compound, space group, case, method, result
intermetallic MgSc3Pt2, Pmc21, "Ti dopant on a Sc site (site 1 of 3), 1/12 substitution", r²SCAN, lattice parameter a 4.484 angstrom; b-axis length 8.162 angstrom; c 6.438 angstrom; average of the 3 shortest interatomic distances from the doping site 2.778 angstrom; volumetric strain based on volume per atom -1.931 %
Hg3AsS4Cl, P63mc, "I dopant on a Cl site, 1/4 substitution", HSE, lattice parameter a 7.491 angstrom; c 10.09 angstrom; average of the 3 shortest interatomic distances from the doping site 3.144 angstrom; volumetric strain based on volume per atom 2.915 %